Br₂Cl₄HfRb₂ [No. 87] by r²SCAN+D3(BJ)-ATM → frequency of the lowest Γ-point optical mode (negative values denote imaginary frequencies) 31.08 cm^-1, ε∞ (isotropic average) 2.941, orientationally averaged refractive index in the long-wavelength limit 1.715, optical birefringence (extraordinary minus ordinary) 0.042
BrCa₂Cl₅Li₂ [No. 1] by HSEsol (remark: without LO-TO splitting) → highest Γ-point phonon frequency 291 cm^-1
austenite GaMn₂Ni by HSEsol (remark: without LO-TO splitting) → highest Γ-point phonon frequency 270 cm^-1
PtRh [No. 187] by MACE-MPA-0 (machine-learned potential) → frequency of the lowest Γ-point optical mode (negative values denote imaginary frequencies) 65.10 cm^-1
InGaAl3P5 [R3m] by DFT-PBEsol → hole eff. mass (directional harmonic avg.) 0.327 m_0, shear modulus (VRH average) 43.49 GPa, E_Hill 110.8 GPa, single-crystal elastic constant C11 146.7 GPa, single-crystal elastic constant C12 52.13 GPa
Cu₃Ti [No. 59], -2% [010] uniaxial strain by DFT (r2SCAN) → mean atomic volume 13 Å³ per atom
B19 MoRh [Pmma], -1.2% uniaxial strain along [010] by DFT-PBEsol (remark: without LO-TO splitting) → highest Γ-point phonon frequency 224 cm^-1
Br₄GaHg [No. 2], under 6 GPa pressure by B1WC → computed Eg^dir 3.353 eV
CsOsF6 [R-3], +1.5% uniaxial strain along [1-100] by DFT (r2SCAN) → frequency of the lowest Γ-point optical mode (negative values denote imaginary frequencies) 60.28 cm^-1
Rb2PoCl6 [Fm-3m] by HISS → computed Eg^dir 4.629 eV
Pd₂PtZr [No. 123] by DFT-PBEsol → single-crystal elastic constant C13 159.6 GPa, single-crystal elastic constant C33 311.3 GPa, single-crystal elastic constant C44 114.4 GPa, ħω_p (directional average) 2.564 eV, bare in-plane plasma frequency ωp,ab 2.603 eV, unscreened plasma frequency along c 2.485 eV
K2AgOBr [P4/mmm] by DFT-PBEsol → frequency of the lowest Γ-point optical mode (negative values denote imaginary frequencies) 45.51 cm^-1, ε∞ (isotropic average) 3.629, orientationally averaged refractive index in the long-wavelength limit 1.905, optical birefringence (extraordinary minus ordinary) 0.185